InGaZnO$_4$ (amorphous, low density, 4.75 g/cm³), O atom (bonded to 2 In and 1 Ga; 3.19 Å from the defect) at interstitial H (charge -1; as H on metal; nearest metals In at 1.7 Å, In at 3.0 Å, Ga at 3.2 Å, In at 3.3 Å and Zn at 3.6 Å); HSE06 on r²SCAN geometries (remark: such values missed their lab check; a learned potential made the glass; usually not the lowest form at this charge); quadrupole coupling C_Q of ¹⁷O: 6.45 MHz